Calculated properties

| formula | space group | functional | result |
|---|---|---|---|
| Ti₂PtAl | F4̄3m, cubic | DFT-r2SCAN | Pt atomic magnetic moment μ(Pt) 0.08 μ_B |
| Sc₁₂Ni₅In | Immm, orthorhombic | DFT-r2SCAN | plasma energy ħω_p 1.74 eV; root-mean-square Fermi velocity 1.57 ×10⁵ m/s; bulk resistivity × electron mean free path 28.4 ×10⁻¹⁶ Ω m²; ωp,min 1.41 eV; maximum plasma frequency 2.12 eV; ρλ along the most favorable axis 21.8 ×10⁻¹⁶ Ω m² |